{"formula": "Al₄RhIr₃", "sg": "P2/m, no. 10", "xc": "PET-MAD-S 1.6 (machine-learned potential)", "lowest optical phonon at the zone centre (negative if imaginary) [cm⁻¹]": 80.18}
{"formula": "hcp Au", "sg": "P63/mmc", "xc": "r2SCAN meta-GGA", "lowest optical phonon at the zone centre (negative if imaginary) [cm⁻¹]": 34.30}
{"formula": "ScPb2TaO6", "sg": "P21/c", "xc": "DFT (PBEsol)", "lowest optical phonon at the zone centre (negative if imaginary) [cm⁻¹]": -25.42, "mean electronic relative permittivity": 6.742, "long-wavelength refractive index (mean over directions)": 2.596, "measured": "ScPb2TaO6 (perovskite): refractive index 2.589 (single crystal, at 457 nm, prism critical angle)"}
{"formula": "Co₈Pt₃Fe", "sg": "P2/m, no. 10", "xc": "PET-OMat-S (machine-learned potential)", "lowest optical phonon at the zone centre (negative if imaginary) [cm⁻¹]": 81.91}
{"formula": "Co2Cu2Ni3", "sg": "R3m", "xc": "SevenNet-l3i5 (machine-learned potential)", "lowest optical phonon at the zone centre (negative if imaginary) [cm⁻¹]": 55.55}
{"formula": "In₂Hf₂C", "sg": "R3̄m, no. 166", "xc": "PET-OMAD-S (machine-learned potential)", "lowest optical phonon at the zone centre (negative if imaginary) [cm⁻¹]": 52.13}
{"formula": "Li₂CoMn", "sg": "P4/mmm, no. 123", "xc": "DFT (PBEsol)", "lowest optical phonon at the zone centre (negative if imaginary) [cm⁻¹]": 134.0}
{"formula": "Ga₂MgTe₄", "sg": "I422, no. 97", "xc": "SevenNet-l3i5 (machine-learned potential)", "lowest optical phonon at the zone centre (negative if imaginary) [cm⁻¹]": -131.0}
{"formula": "Ag2TiS3", "sg": "Cc", "xc": "PET-OMat-S (machine-learned potential)", "lowest optical phonon at the zone centre (negative if imaginary) [cm⁻¹]": 17.59}
{"formula": "Rh3Cu2", "sg": "R-3m", "xc": "HSE06 hybrid DFT", "lowest optical phonon at the zone centre (negative if imaginary) [cm⁻¹]": 80.50}
{"formula": "MgLi₂Cl₄", "sg": "Cmmm, no. 65", "xc": "DFT (PBEsol)", "lowest optical phonon at the zone centre (negative if imaginary) [cm⁻¹]": 106.3}
{"formula": "AlHfCN", "sg": "P3m1, no. 156", "xc": "MACE-MPA-0 (machine-learned potential)", "lowest optical phonon at the zone centre (negative if imaginary) [cm⁻¹]": -153.1}
{"formula": "4H-ZnS", "case": "+1% [0001] uniaxial strain", "xc": "DFT (PBEsol)", "lowest optical phonon at the zone centre (negative if imaginary) [cm⁻¹]": 49.15, "mean electronic relative permittivity": 6.036, "long-wavelength refractive index (mean over directions)": 2.457, "birefringence (extraordinary less ordinary index)": 0.026, "measured": "unstrained ZnS (phase not stated): refractive index 2.26 (below the gap); unstrained ZnS (wurtzite, P63mc): size of the birefringence 0.004 (single crystal, at 1400 nm); unstrained ZnS (zincblende, F-43m): electronic permittivity 5.15"}
{"formula": "Cu3PS4", "sg": "I-42m", "xc": "DFT (PBEsol)", "lowest optical phonon at the zone centre (negative if imaginary) [cm⁻¹]": 68.60}
{"formula": "SnAg₂Mg", "sg": "P4/mmm, no. 123", "xc": "DFT (PBEsol)", "lowest optical phonon at the zone centre (negative if imaginary) [cm⁻¹]": 76.54}
{"formula": "Si2GeSn", "sg": "Pmm2", "case": "+4.5% biaxial strain in the (001) plane", "xc": "DFT-LDA", "lowest optical phonon at the zone centre (negative if imaginary) [cm⁻¹]": 79.26}
{"formula": "InAl₂Co₅", "sg": "Cmmm, no. 65", "xc": "PET-OMat-S (machine-learned potential)", "lowest optical phonon at the zone centre (negative if imaginary) [cm⁻¹]": 114.8}
{"formula": "In₄CoPd", "sg": "P4/mmm, no. 123", "xc": "PET-OMat-S (machine-learned potential)", "lowest optical phonon at the zone centre (negative if imaginary) [cm⁻¹]": 37.23}
{"formula": "Al₂IrSr₂", "sg": "C2/m, no. 12", "xc": "MACE-MPA-0 (machine-learned potential)", "lowest optical phonon at the zone centre (negative if imaginary) [cm⁻¹]": 53.49}
{"formula": "C2H4N2S2", "sg": "P21/c", "case": "at 2 GPa", "xc": "r2SCAN+D3(BJ)", "lowest optical phonon at the zone centre (negative if imaginary) [cm⁻¹]": 78.49}
{"formula": "InWBa₂O₆", "sg": "Fm3̄m, no. 225", "xc": "DFT (PBEsol)", "lowest optical phonon at the zone centre (negative if imaginary) [cm⁻¹]": 66.49}
{"formula": "wurtzite InAs", "xc": "r2SCAN meta-GGA", "lowest optical phonon at the zone centre (negative if imaginary) [cm⁻¹]": 41.81}
{"formula": "ordered Sn₀.₈Ge₀.₂Te", "sg": "I4/mmm, no. 139", "xc": "DFT (PBEsol)", "lowest optical phonon at the zone centre (negative if imaginary) [cm⁻¹]": -82.32}
{"formula": "AlNi₄U", "sg": "F4̄3m, no. 216", "case": "+3% (001) biaxial strain, out-of-plane dimension fixed", "xc": "MACE-MPA-0 (machine-learned potential)", "lowest optical phonon at the zone centre (negative if imaginary) [cm⁻¹]": 42.24}